First-principles data

r2SCAN run on intermetallic Ba4PtAu [P4/mmm, #123] finished: small-sphere absorption in water over the 400–700 nm range = 37 μm²/μm³, small-sphere absorption in water over the 700–1350 nm range = 7.4 μm²/μm³
r2SCAN run on intermetallic YCo6Sn6 [Immm, #71] finished: nearest-neighbour bond length d(Co–Sn) = 2.64 Å, nearest-neighbour bond length d(Y–Sn) = 2.92 Å
HSE06 run on IrTeSe2 [P1, #1] finished: calculated energy band gap = 0.37 eV
r2SCAN run on intermetallic V3Fe4Zn [R-3m, #166] finished: imaginary part of the interband dielectric function at 3 eV = 20, imaginary part of the interband dielectric function at 5 eV = 8.4
r2SCAN run on SrCa2MoO6 [P21/c] finished: elastic stiffness C44 = 52.9 GPa, elastic stiffness C55 = 66.3 GPa, elastic stiffness C66 = 53.2 GPa, elastic stiffness C15 = -4.1 GPa, elastic stiffness C25 = -11.8 GPa, elastic stiffness C35 = 19.3 GPa
r2SCAN run on intermetallic SrHfZn4 [P6/mmm, #191] finished: bare conduction-electron plasma energy Ep = 3.89 eV, minimum Drude plasma frequency over polarization directions = 2.10 eV, energy of the lowest-lying plasmon = 12.13 eV, percentage of solar radiation absorbed by an opaque slab = 45 %, visible light transmission (VLT) through a 10 nm film = 24 %, hyperbolic bandwidth = 0.05 eV
r2SCAN run on intermetallic Li2UPd5 [I4/mmm, #139] finished: DOS(EF) = 0.38 per eV per atom
r2SCAN run on Ra3Ta2O8 [R-3m] finished: average QTAIM charge of Ra = 1.67 e, average QTAIM charge of Ta = 2.74 e, average QTAIM charge of O = -1.31 e
r2SCAN run on intermetallic MoCrPt14 [P4/mmm, #123] finished: average volume per atom = 15.1 Å³ per atom
r2SCAN run on Ta2WFe [Fm-3m] finished: largest spin magnetic moment in an atom-centered sphere = 1.66 μ_B
r2SCAN+rVV10 run on C13H15NOS2 [P21, #4] finished: hydrostatic pressure coefficient of the energy gap = 7.0 meV/GPa, calculated volumetric deformation potential of the energy gap = -0.07 eV, calculated hydrostatic deformation potential of the lowest direct gap (dE/d ln V) = -0.10 eV, bulk modulus −V(∂P/∂V) = 9.5 GPa
r2SCAN run on LaAu2Al4 [Pnma] finished: nearest-neighbour bond length d(Au–Al) = 2.60 Å, nearest-neighbour bond length d(La–Al) = 3.09 Å